First-principles data

Compound  Symmetry  Case  Theory  Electronic density of states near the Fermi level (within about 0.4 eV) [states/eV per atom]  DOS spin polarization near EF [%]  Total magnetization of the cell [μ_B]  Maximum atom-resolved spin moment [μ_B]
MnAu4Al2  I4/mmm  neutral Mn interstitial, 28-atom cell  LDA  0.494  -7.49  3.824  3.712